Cs₂Br₂ClF₃ [P3m1]
functional: r²SCAN
mean electron mass: 1.25 electron masses

Hf₅Zr₃N₂ [C2/c], neutral point defect Oᵢ, pure-element reservoirs, 40-atom supercell
functional: r²SCAN
defect formation energy: -5.55 eV

Nb₄VTl [Amm2]
functional: optB88-vdW
density of states within about 0.4 eV of the Fermi level: 0.928 states/eV per atom

Sc₂AsSe [P6₃/mmc]
functional: LAK
density of states within about 0.4 eV of the Fermi level: 0.420 states/eV per atom